Computed values

revPBE predicts that trigonal MoHf₂CN₂ (space group P3m1) (-1% biaxial strain in the (0001) plane) has a near-Fermi-level density of states (DOS, window half-width ≈ 0.2 eV) of 0.344 states/eV per atom. DFT-PBEsol gives Ca<sub>2</sub>AgSn (space group Amm2) a mean atomic volume of 27.2 Å³/atom. PW91 predicts that Ca<sub>2</sub>AlNbO<sub>6</sub> (space group P4/mmm) (remark: doubtful) has an average electron effective mass of 0.38 m_0. DFT (LDA) predicts that VSn<sub>2</sub> (space group Fddd) (+0.8% strain applied along the [010] axis) has a near-Fermi-level density of states (DOS, window half-width ≈ 0.4 eV) of 0.693 states/eV per atom. DFT (r2SCAN) gives WMoO<sub>6</sub> (space group P2<sub>1</sub>) (ε<sub>biax</sub> = -3% in the (001) plane, all other strains zero) a nearest-neighbor distance averaged over all atoms of 1.777 Å, a shortest W–neighbor distance in the first coordination shell of 1.784 Å and a maximum distance from W to its first-shell neighbors of 2.049 Å. DFT-PBE gives HfNb2CN2 (space group P3m1) a near-Fermi-level density of states (DOS, window half-width ≈ 0.2 eV) of 0.408 states/eV per atom. PET-OMat-S (machine-learned potential) predicts that CoNiCu (space group P3m1) (-1% strain applied along the [1-100] axis) has a mean atomic volume of 11.1 Å³/atom. DFT (LDA) gives SnSi<sub>3</sub> (space group P3m1) a mean atomic volume of 22.8 Å³/atom. PBE0@PBE gives Y<sub>3</sub>AlO<sub>6</sub> (space group R3) a calculated band gap of 7.04 eV. optB86b-vdW predicts that Fe2Pt (space group R32) has a near-Fermi-level density of states (DOS, window half-width ≈ 0.2 eV) of 1.068 states/eV per atom, a spin polarisation in the vicinity of the Fermi level of -52.18 % and a largest on-site spin moment of 2.679 Bohr magnetons. DFT-PBEsol predicts that B<sub>3</sub>Nb<sub>3</sub>N<sub>8</sub> (space group P-6) (constrained to the B<sub>3</sub>V<sub>3</sub>N<sub>8</sub> lattice) has a calculated band gap of 0.00 eV. HSE06@PBE gives Zn<sub>2</sub>SSe (space group P3m1) (+0.5% equibiaxial strain in (0001)) a calculated min. direct gap of 2.394 eV.